Calculated properties

crystal & space group & experiment & theory & remark & formation energy from the elements [eV atom⁻¹] \\
\hline
CsKPdI$_{2}$Cl$_{2}$ & No. 10 & - & DFT-r2SCAN & - & -1.4 \\
tungsten manganese oxide (WMnO4) & Cmmm, No. 65 & WMnO4 (monoclinic, P2/c): formation enthalpy = -1305 kJ/mol (298 K) & DFT-PBEsol & - & -1.9 \\
Hf$_{4}$TaNbC$_{6}$ & No. 12 & - & DFT-HSE06 & - & -1.0 \\
Ca$_{3}$YLu$_{2}$Ir$_{6}$ & No. 65 & - & DFT-HSE06 & - & -0.6 \\
PdGe & No. 166 & - & AM05 & - & -0.3 \\
Sr$_{2}$Zn$_{3}$Al & No. 8 & - & DFT-HSE06 & - & -0.2 \\
MgZrO$_{3}$ & No. 161 & - & LAK & doubtful: it includes the strain energy of another functional's geometry & -3.5 \\
ordered BeS$_{0.2}$Te$_{0.8}$ & No. 44 & - & SCAN & doubtful: it includes the strain energy of another functional's geometry & -0.6 \\
PtAu$_{5}$ & No. 65 & - & DFT-HSE06 & - & 0.0 \\
As$_{2}$O$_{2}$Se & No. 139 & - & MS2 & - & -0.6 \\
Ca4N2BrI & R-3m & - & DFT (LDA) & - & -1.7 \\
Li$_{3}$SiF$_{7}$ & No. 8 & - & DFT-r2SCAN & doubtful: it includes the strain energy of another functional's geometry & -3.3 \\
Cs2AgTlCl4F2 & I4/mmm, #139 & - & DFT (LDA) & doubtful: it includes the strain energy of another functional's geometry & -1.7 \\
La2CN2O2 & P-3m1 & - & DFT-PBEsol & - & -2.2 \\
ordered Na$_{0.5}$Li$_{0.5}$O & No. 187 & - & BEEF-vdW & - & -1.1 \\
TaGeSi & F222 & - & SevenNet-l3i5 (machine-learned potential) & - & -0.3 \\